1. SnPt3S8 (No. 10), 2D form, 2L: r2SCAN+D3(BJ) cleavage energy Ecl 0.39 J/m²
2. dimagnesium silicate (Mg2SiO4) (No. 227), Ir-on-Si substitution (IrSi), sublattice concentration 1/4: r2SCAN total magnetic moment per cell 1 μ_B, largest on-site spin moment 0.507 μ_B
3. RbScHgBr6(11-20) slab (No. 149), 14.1 Å thick film: HSEsol (remark: doubtful: it includes the strain energy of another functional's geometry) surface energy 0.11 J/m²
4. PtTa2Te5Se (No. 8): optB88-vdW calculated bandgap 0.00 eV